| Compound | Symmetry | System | Method | Remark | Result |
|---|---|---|---|---|---|
| amorphous In-Ga oxide (In:Ga = 2:1) | - | Ga atom (bonded to 4 O; 2.15 Å from the defect) at an O vacancy holding one H (charge -1; as H on metal; the missing O was bonded to 2 In and 1 Ga; nearest metals In at 1.4 Å, In at 1.9 Å, Ga at 2.2 Å, In at 3.4 Å and In at 3.4 Å) | HSE06 on r²SCAN geometries | such values missed their lab check; a learned potential made the glass; metals trap two of the electrons, and in HSE06 such forms are almost never as stable as charge +1 | ⁷¹Ga NMR quadrupolar coupling parameter C_Q -8.4 MHz |
| the gas-phase ion-pair formation e⁻ + Ti(GeH3)Cl3 → Ti(GeH3)Cl2⁺ (rearranged) + Cl⁻ + e⁻ | - | - | ωB97M-V//ωB97X-D3(BJ) | not checked against measurements; a ground state's spin is unsure | 0 K thermochemical limit for the reaction 8.42 eV |
| amorphous InGaZnO4 of low density (5.24 g/cm³) | - | O atom (bonded to 1 In, 1 Ga and 1 Zn at 1.83 to 2.12 Å), defect-free, quenched sample 5 | LAK on r²SCAN geometries | such values missed their lab check; a learned potential made the glass | ¹⁷O QCC (C_Q) 5.36 MHz |
| wurtzite GaN | P6_3mc | Ti at an interstitial site (Ti_{i}), charge +1, spin 3/2, about C3v symmetry, nucleus: Ga with 4 N at 1.95 to 1.96 Å, 3.8 Å from the atom with the most spin, mean of 3 alike | PBEsol on HSE06 geometries | the ground state is unsure; the isotropic part lacks core polarization | ⁶⁹Ga isotropic hyperfine coupling 28.8 MHz; axial hyperfine coupling constant b of ⁶⁹Ga (with A∥ = a + 2b) 0.63 MHz |
| amorphous 1:1:2 indium-gallium-zinc oxide | - | In atom (bonded to 6 O; 3.70 Å from the defect) at interstitial H (charge -1; as H on metal; nearest metals Zn at 1.7 Å, Zn at 1.8 Å, Ga at 2.2 Å, Zn at 2.9 Å and Zn at 3.1 Å) | r2SCAN | such values missed their lab check, which had only other elements; a learned potential made the glass; usually not the lowest form at this charge; includes a lasting rearrangement of the glass | C_Q(¹¹⁵In) 354 MHz; EFG tensor asymmetry 0.74 |
| aqueous [MoO2F(OH)(H2O)2] | - | distorted octahedral, singlet | ωB97M-V/SMD//B3LYP-D4 with no outer waters | - | orbital energy of the HOMO -11.153 eV; lowest unoccupied molecular orbital (LUMO) energy (state may be diffuse) 0.109 eV; continuum-model energy of solvation -141.4 kJ mol⁻¹; magnitude of the dipole moment 12.56 D |
| 8-formula-unit CaTiO3 perovskite supercell with 6 Y substituted for Ca and 6 Al for Ti | - | one quasi-random cell, stress-free, space group Pm | r²SCAN+rVV10 | not checked against measurements | average Ti–ligand bond length 1.938 Å; length of the shortest bond to any titanium atom 1.893 Å; ECN of Ti 5.9; maximum displacement d_max of Ti from its ideal site 0.06 Å; maximum displacement d_max of O from its ideal site 0.58 Å |
| bare Cu(111) | - | reaction [C5H4N]* + Ru(dmbd)(CO)3 → [C5H4N]Ru(dmbd)(CO)2* + CO (Ru(dmbd)(CO)3 = tricarbonyl(2,3-dimethylbutadiene)ruthenium) at a full inhibitor layer of pyridine (bound by pyridine → C5H4N* + ½ H2; 4.7 per nm²), 1.48 nm² cell, gas at 10 Pa | transition-state theory on r²SCAN+rVV10 | not checked against measurements; from a constrained structure, not a true saddle; with estimated vibrations | Arrhenius activation energy of the reaction from the adsorbed state at 250 °C 3.16 eV; log10(ν / s⁻¹) of the reaction out of the adsorbed state at 250 °C 11.1; log10 of the surface reaction rate constant relative to the adsorbed state, k in s⁻¹, T = 250 °C -19.4; log10 γ (γ = reaction probability per collision) at 250 °C -33.9 |
| CH3CCH2* ⟶ CH3CCH* + H* at the Al-terminated (110) facet of γ-phase TiAl | - | - | harmonic transition-state theory on optB88-vdW//rev-vdW-DF2 | the same calculation in rev-vdW-DF2 missed its lab check on barriers | log10 k_f(200 °C) in s⁻¹ 11.2; log10 k_f(300 °C) in s⁻¹ 11.6; log10 k_f(400 °C) in s⁻¹ 11.9; log10(k_rev/s⁻¹) at 300 °C, per site at unit coverages 4.0 |
| polar o-phase of Hf0.5Zr0.5O2 (Pca2_1) with Sn substituting 6.25% of the cations and 3.12% of the O sites left vacant without charge compensation | - | all stresses relaxed to zero, one SQS model Hf15Zr15Sn2O62, homogeneous (not domain-wall) switching with polar and spacer layers swapped | r2SCAN | not checked against measurements | energy barrier to polarisation reversal, ΔE_b 63.6 meV per formula unit; total energy change on polarization reversal with the dopant configuration frozen 40.6 meV per formula unit; half of the polarisation reversal 2P_s along the c-axis 45.9 μC/cm2 |
| gaseous CoO2⁻ | - | quintet, anion of: cobalt dioxide | r²SCAN-D4//ωB97X-D3(BJ) | the triplet is spin-contaminated, so the true gap may differ much | ΔE_elec(triplet − quintet) 0.37 eV |
| Al(CH3)3 on Cp-covered NiAl(110) (mixed Al/Ni termination, initially 1.8 Cp ligands per nm²) | - | surface cell area 1.64 nm² | r²SCAN+rVV10//rev-vdW-DF2 | the same calculation in rev-vdW-DF2 missed its lab check on clean surfaces; the clean surface's cell may differ in width | ΔΔE_ads vs. clean surface (positive = weaker binding) 0.25 eV |
| reaction CO* → C* + O* on Rh(111) precovered with 4.0 CHC per nm² | - | surface cell area 1.01 nm² | rev-vdW-DF2 | this method missed its lab check on clean surfaces' barriers; the surface itself rearranges; the layer rearranges into a lower form than its reference; the barrier may be too high, as the path starts above the reactants' lowest state; the layer rearranges into a higher form than its reference, and a lower one may exist | activation energy of the reverse reaction from the separately adsorbed products 1.83 eV |
| N_Mo in MoSi2(10-11) (hexagonal, Si termination, site depth 2.4 Å) | - | nitrogen relaxes away from the ideal site | rev-vdW-DF2 | metastable, as the impurity lies lower away from the site | height of N relative to the top atomic plane of the clean surface -0.32 Å; N offset from the lattice site 2.30 Å; d_min(N–Si) 1.78 Å; q_Bader(N) -2.08 e; max. host atom displacement 1.03 Å |
| surface dissociation step N2(ad) → 2 N(ad) on iridium(211) with a pre-existing fluorine coverage of 11.0 atoms per nm² | - | surface cell area 1.09 nm² | harmonic transition-state theory on optB88-vdW//rev-vdW-DF2 | the same calculation in rev-vdW-DF2 missed its lab check on clean surfaces' barriers; the layer rearranges into a higher form than its reference, and a lower one may exist; the barrier may be too high, as the path starts above the reactants' lowest state | log10 k_f(200 °C) in s⁻¹ -11.9; log10 k_f(300 °C) in s⁻¹ -7.8; log10 k_f(400 °C) in s⁻¹ -4.9; log10(k_rev/s⁻¹) at 300 °C, per site at unit coverages 8.6 |
| reaction CH3N(CH)CH2CN(CH3)CH3* + O* → CH3N(C)CH2CN(CH3)CH3* + OH* on the Ni(111) surface | - | - | RPBE//rev-vdW-DF2 | a lower path, on which other bonds change too, may exist | activation barrier with respect to the separately adsorbed reactants 1.16 eV |
| Ruddlesden-Popper Sr3Ti2O7 with 2 La and 2 Na substituting for Sr per 2 formula units | - | lowest arrangement found, stress-free, space group Cc, the ideal Ruddlesden-Popper cell's axes a ≤ b | LDA | the same calculation in PBEsol on the r2SCAN+rVV10 structure missed its lab check | ε_∞ along a 5.40; clamped-ion permittivity along the b axis 5.40; ε_∞ (E ∥ c) 4.80 |
| alpha-quartz SiO2 | P3_221 | Ag at an interstitial site (Ag_{i}), global-minimum configuration found for each charge state | DD-r²SCAN | the supercell may bias an open shell's anisotropy; not checked against measurements | strain derivative of the defect formation energy, dE_f/dε, for biaxial tension in the (001) plane, q = +2, E_F at the VBM -49 meV/%; minimum ∂E_form/∂ε over orientations, uniaxial tension along [100] with lateral relaxation, charge state +2, Fermi level at E_v -41 meV/%; strain coefficient of the formation energy (tension positive) for uniaxial loading along [100] with free lateral relaxation, most positive over orientations, charge +2, Fermi level at E_V 19 meV/% |
| amorphous 3:2:1 indium-gallium-zinc oxide | - | O vacancy (charge +1; the missing O was bonded to 1 In, 1 Ga and 1 Zn; nearest metals Zn at 2.1 Å, In at 2.4 Å, Ga at 2.4 Å, Ga at 2.6 Å and Zn at 3.2 Å) | HSE06 on r²SCAN geometries | not checked against measurements; a learned potential made the glass; this form is never the stable one in HSE06 | overall ESR hyperfine broadening from In, Ga and H nuclei (standard deviation σ) 141.8 mT; rms EPR linewidth ΔB_rms (whole pattern, In, Ga and H hyperfine structure, top-contributing nucleus left out) 49.7 mT; normalized participation ratio of the spin density (~170-atom cell) 0.045 |
| I loss from SiI3N(CH3)2* to give SiI2N(CH3)2* and I* on Si-terminated C49-TiSi2(021) (a axis shortest, b axis longest) | - | - | optB88-vdW//rev-vdW-DF2 | not checked against measurements | Δ_rE for separately adsorbed species -1.47 eV |
| amorphous In-Ga oxide (In:Ga = 1:5) | - | O atom (bonded to 1 In and 2 Ga; 3.93 Å from the defect) at interstitial H (charge +1; as a hydroxyl; nearest metals Ga at 2.4 Å, Ga at 2.5 Å, In at 2.7 Å, Ga at 2.8 Å and Ga at 3.0 Å) | r2SCAN | not checked against measurements; a learned potential made the glass; without the cell's charged background, about 0.2 eV higher per unit of positive charge; with the core hole its sign may differ | initial-state ΔBE(O 1s) vs. the O mean in the defect-free film -0.25 eV; initial-state oxygen 1s core-electron binding energy minus that of the same atom without the defect 0.03 eV |
| gas-phase dissociation Si(OMe)3(O2CH) → Si(OMe)3 + O2CH | - | - | ωB97M-V//ωB97X-D3(BJ) | not checked against measurements | bond strength (BDE, 0 K) 5.62 eV |
| electron-impact ion-pair formation from gas-phase TiF(OH) giving Ti(OH)⁺ and F⁻ | - | - | B2GP-PLYP-D3(BJ)//ωB97X-D3(BJ) | not checked against measurements | 0 K thermochemical limit for the reaction 9.73 eV |
| bare molybdenum(110) | - | reaction Mo(cht)(CO)3 → Mo(cht)(CO)2* + CO* (Mo(cht)(CO)3 = tricarbonyl(cycloheptatriene)molybdenum) at a full inhibitor layer of butanal (bound by butanal → C4H7O* + ½ H2; 5.9 per nm²), 1.54 nm² surface unit cell, gas-phase pressure of 10 Pa | transition-state theory on r²SCAN+rVV10 | not checked against measurements; from a constrained structure, not a true saddle; the final products' energy is unknown; with estimated vibrations | log10 of the net rate per site in s⁻¹ at 150 °C, ignoring competing reactions -53.3; log10 of the net rate per site in s⁻¹ at 250 °C, ignoring competing reactions -44.0; log10 of the net rate per site in s⁻¹ at 350 °C, ignoring competing reactions -37.6 |